DFT results

crystal; symmetry; case; theory; mean atomic volume [Å3/atom]
Pt2Co5NiGe4; Fmm2; -; PBEsol; 12.7
barium copper zinc oxide Ba2CuZnO4; P4/mmm, No. 123; -; r2SCAN; 17.5
VWPt6 intermetallic; P-6m2, No. 187; -; PBEsol; 14.8
Sc3GeSe2; Immm; -; r2SCAN; 20.7
Cu3AsSe3S; R3m, No. 160; pressurized to 1 GPa; PET-MAD-S 1.6 (machine-learned potential); 20.3
AlSiP; R3m, No. 160; -; PET-MAD-S 1.6 (machine-learned potential); 20.6
Co3NiMn4 intermetallic; Im-3m, No. 229; -; PBEsol; 11.3
BePb4SSe4; R3m, No. 160; -; OFR2; 30.9